r2SCANh predicts that Li7Au2Ta15O44 (space group P1) has a heat of formation of -2.8 eV per atom.
DD-r2SCANH with spin-orbit coupling predicts that MgAlTaWN4 (space group Pmn2_1) has a difference between the lowest direct and fundamental band gaps (E_dir − E_g) in DD-r2SCANH of 0.57 eV.
r2SCAN meta-GGA predicts that an isolated Cu impurity in MnFeCo3Si (space group P3m1) has a ΔH_sol(Cu) of 0.75 eV, a Cu solution enthalpy at saturation of 0.75 eV, a V(cell with one Cu solute) − V(pristine cell) of 5.6 Å^3 and an enthalpy of solution at saturation relative to that from the pure element of 0.00 eV.
r2SCAN+U predicts that titanium(IV) oxide(101) surface (space group Imma) (on: cation) has an energy of adsorption of H2O at a metal or metalloid ion site of -0.73 eV, an energy of adsorption of NH3 at a metal or metalloid ion site of -0.97 eV and a cation-site adsorption energy of H2O relative to that of NH3 of 0.23 eV.